Simulation summary

1. Se₂S in P2₁, #4, 2 GPa: LDA electron band mass 0.31 m0
2. Zr₃Fe₂Cu in P4/mmm, #123: TM density of states N(E) averaged over approximately EF ± 0.2 eV 0.634 states/eV per atom
3. Mn₂Ni₃Au₃ in Pmmm, #47: r2SCAN (remark: doubtful) spin polarisation near the Fermi level -30.88 %
4. Mn₃Si₄ in I4/mmm, #139, spins antiparallel between neighbouring (100) planes: MS-B86bl total magnetic moment per atom 0.0 Bohr magnetons per atom
5. TiZr₃SSe₇ in P3m1, #156: LDA calculated bandgap energy 0.0 eV
6. ordered Mo₀.₅W₀.₅Pt₂ in C2/m, #12: PBEsol formation enthalpy -0.4 eV per atom
7. cuprite Cu₂O, [110], [001] shear strain component = +4.5%: r2SCAN hole effective mass (harmonic mean over directions) 0.429 m0, E_strain 0.541 meV/atom, shear stress σs 0.309 GPa; vs experimental value: unstrained Cu2O (Pn-3m): hole mass = 0.58 m_e (cyclotron resonance)
8. Zr₄RuSi₄ in C2/m, #12: PET-OMat-S (machine-learned potential) volume per atom 17 Å³/atom
9. Ba₂HgSbBi in Cmc2₁, #36, (001) in-plane biaxial strain of +0.75%: SevenNet-l3i5 (machine-learned potential) volume per atom 41 Å³/atom
10. BaPb2Te3 in P-3m1, -0.5% biaxial strain in the (0001) plane: r2SCAN calculated bandgap energy 1.6 eV
11. Hf2TaGe6 in C222: MACE-MPA-0 (machine-learned potential) minimum optical phonon frequency ω_min at the Γ point (imaginary modes negative) 92.16 cm^-1
12. YSi₂ in Cmcm, #63: SCAN (remark: doubtful: it includes the strain energy of another functional's geometry) formation enthalpy -0.5 eV per atom
13. FeAl₄ in I4/m, #87: LDA density of states N(E) averaged over approximately EF ± 0.2 eV 0.509 states/eV per atom
14. Sc2HfN3 in P-3m1: HSE06 calculated bandgap energy 0.0 eV
15. LaY₃As₄ in Cmmm, #65: HSE06 calculated bandgap energy 0.0 eV
16. Co₄P₆N₁₂S in I4̄3m, #217: r2SCAN (remark: not the ground state; doubtful: two programs disagree under PBEsol) calculated bandgap energy 1.6 eV